1. bare TiN(100) versus amorphous Si3N4 with 4.3 NH2 and 4.3 NH per nm², initial uptake of dicarbonyl(cyclopentadienyl)(ethyl)ruthenium with no inhibitor, precursor at 10 Pa: transition-state theory on r2SCAN+rVV10 (no better than guessing on published processes) (remark: this method missed its lab check on sticking probabilities; first steps on ideal surfaces, not a film's selectivity; one patch of a glass that a learned potential made; the slab has a lower form; this approach missed its lab check on selectivity; uptake on TiN(100) may be too high) log₁₀ of the uptake-rate ratio of TiN(100) to Si$_3$N$_4$ at 150 °C 11.9